An atomically thin sheet of GaS (biaxial in-plane strain ε = +1.2%) was studied in r²SCAN, where its lowest zone-center optical phonon frequency (negative if imaginary) equals 72.58 cm⁻¹.